DFT results

Q: What does rev-vdW-DF2 give for Mo3Al8 (C2/m)?
A: The DOS within ~0.4 eV of EF is 0.190 states/eV per atom.

Task: estimate the r2SCAN meta-GGA result for silicon-site aluminum (AlSi) in YRu2Si2 (I4/mmm) (1 in 10).
Answer: DOS within ~0.4 eV of EF 0.471 states/eV per atom

Task: estimate the DFT (PBEsol) result for a neutral N interstitial in SrCd (Pm-3m) (32-atom cell).
Answer: DOS within ~0.4 eV of EF 0.714 states/eV per atom

Q: What does DFT (PBEsol) give for aluminum-site zinc (ZnAl) (next to 8 Al and 4 Ta) in TaNbAl6 (P4/mmm) (8.33% Zn)?
A: The DOS within ~0.4 eV of EF is 0.226 states/eV per atom.

Q: What does GFN1-xTB (tight binding) give for NbMo3Se8 (Pmm2) (remark: doubtful: it relaxed to a cell whose proportions differ from the given one's by over 8%)?
A: The DOS within ~0.4 eV of EF is 0.321 states/eV per atom.

Q: What does r2SCAN meta-GGA give for carbon-site oxygen (OC) (site 3 of 3) in Hf8C5 (R-3m) (1 in 10)?
A: The DOS within ~0.4 eV of EF is 0.349 states/eV per atom.

Task: estimate the DFT (PBEsol) result for Ta7NbC8 (C2/m).
Answer: DOS within ~0.4 eV of EF 0.314 states/eV per atom

Task: estimate the DFT (PBE) result for NbO2 (C2/m).
Answer: DOS within ~0.4 eV of EF 0.312 states/eV per atom